## InB3AsBi3 (space group Amm2, #38)
DFT-PBEsol results
incompressibility: 67 GPa

## Pb3Cd2S2Se3 (space group R3m, #160)
PET-OMat-S (machine-learned potential) results
incompressibility: 55 GPa